Calculated properties

At the r2SCAN meta-GGA level, SmMg2Cu9 (P63/mmc) shows a volume of 14.4 Å3/atom.
At the r²SCAN+rVV10 level, the Ba-Rh-Bi compound BaRh4Bi12 (Im-3) shows a volume of 27.3 Å3/atom.
According to r2SCAN meta-GGA, the Ca-Ir-Ga compound CaIrGa (Pnma) has a volume of 19.2 Å3/atom.
At the r²SCAN+rVV10 level, rubidium thallium copper selenide (RbTlCu2Se2) (Cmcm) shows a volume of 27.0 Å3/atom.
At the r²SCAN+U level, Li4Cr3Nb2V3O16 (Cm) shows a volume of 10.2 Å3/atom.
According to r²SCAN+U, double perovskite La2FeCrO6 (P2_1/c) has a volume of 12.0 Å3/atom.
At the r2SCAN meta-GGA level, MoCu4 (I4/mmm) shows a volume of 12.3 Å3/atom.
According to r2SCAN meta-GGA, lanthanum nickel silicide (La2Ni3Si) (P6_3/mmc) has a volume of 17.1 Å3/atom.
At the r2SCAN meta-GGA level, CaNi6Zn6 (Immm) shows a volume of 13.2 Å3/atom.
According to r²SCAN+rVV10, barium calcium selenide (Ba2CaSe3) (P-3m1) has a volume of 32.5 Å3/atom.
At the r2SCAN meta-GGA level, the Pu-Pd-Pb compound PuPdPb (P6_3/mmc) shows a volume of 22.5 Å3/atom.
According to r2SCAN meta-GGA, ErMn2Ge2 (I4/mmm) has a volume of 17.7 Å3/atom.
At the r2SCAN meta-GGA level, LiSrInF6 (P312) shows a volume of 14.5 Å3/atom.
According to r2SCAN meta-GGA, K3CeSc2S6 (C2/m) has a volume of 24.8 Å3/atom.
According to r²SCAN+U+rVV10, potassium gallium titanium chloride (K2GaTiCl6) (P-1) has a volume of 27.1 Å3/atom.
According to r2SCAN meta-GGA, the Sr-Pd-In-Bi compound Sr2Pd4In3Bi (P-4m2) has a volume of 24.1 Å3/atom.